Sr5MgZn2 (space group Fmmm), neutral Mg vacancy, 32-atom cell, from the pure elements; DFT-r2SCAN; formation energy E_f 0.47 eV
MgSeTe3Zn3 (space group Cm); BLYP; calculated maximum gap around the Fermi energy 1.028 eV; calculated E_LUMO − E_HOMO 1.028 eV
Ca2Cu4PSi3 (space group P4mm); AM05; average DOS within approximately ±0.4 eV of the Fermi level 0.262 states/eV per atom
Na2PtTe2 (space group Cmc2_1); DFT-PBEsol; transverse sound velocity vt of the polycrystalline aggregate 1.205 km s⁻¹; elastic Debye temperature θD 134.8 K
AlGa3Mg2S4Se4 (space group P1); DFT-PBEsol (remark: doubtful); directionally averaged hole effective mass (harmonic mean) 0.989 mₑ
Mg4SrY3 (space group P4/mmm), Ag substituting for Mg, on 1 of 16 sublattice sites; DFT-HSE06; average DOS within approximately ±0.4 eV of the Fermi level 0.762 states/eV per atom
HfS2Te2Zr, neutral Te monovacancy in a sheet, 36-site supercell, all Δμ = 0 relative to the elemental phases; DFT-r2SCAN; formation energy E_f 2.32 eV
ZrTaSn2Se8 (space group P2/m); HISS; average DOS within approximately ±0.4 eV of the Fermi level 0.154 states/eV per atom
O3PbTi (0 1 0) surface (space group C2/m), d_slab = 3.8 Å; DFT-r2SCAN; IP 5.79 eV; vs experimental value: O3PbTi (P4mm): ionisation energy = 6.9 eV (valence band maximum relative to vacuum)
Fe2Ge2Th (1 0 1) surface (space group I4/mmm), d_slab = 11.3 Å; DFT-HSE06; average DOS within approximately ±0.2 eV of the Fermi level 0.300 states/eV per atom; spin polarisation of the electronic states near the Fermi level 1.58 %; largest single-site spin moment (m_max) 2.920 μ_B
Hf2S8SnV (space group P2/m), isolated sheet, layer count 2; r2SCAN+D3(BJ); IP 6.50 eV
IrSnZr (space group P-62c), Pt substituting for Ir (10-fold site), on 1 of 12 sublattice sites; SCAN+rVV10 (remark: doubtful: it includes the strain energy of another functional's geometry); substitutional energy -0.70 eV
LaInO3 (space group P63/mmc); DFT-HSE06; lattice parameter a 3.825 Å; cell length c 12.32 Å; calculated density 6.421 g/cc; average nearest-neighbor distance 2.169 Å; minimum atomic pair distance r_min 2.069 Å
MgZn3Te4, (11-20) film, about 11 Å thick, with O for the outermost Te; DFT-PBEsol; calculated lowest direct band-gap energy E_dir 1.746 eV
Ba3Cl2O5W (space group P2_1/m), neutral W monovacancy, 44-site supercell, all Δμ = 0 relative to the elemental phases; DFT-HSE06; formation energy E_f 13.69 eV
Al3As3InP (space group Pm), neutral interstitial P, 32-site supercell, all Δμ = 0 relative to the elemental phases; DFT-HSE06 (remark: doubtful: it includes the strain energy of another functional's geometry); formation energy E_f 3.23 eV